Computed values

formula	symmetry	method	remark	ω_max(Γ) [1/cm]
TaNbFe	Imma, No. 74	HISS	without LO-TO splitting	366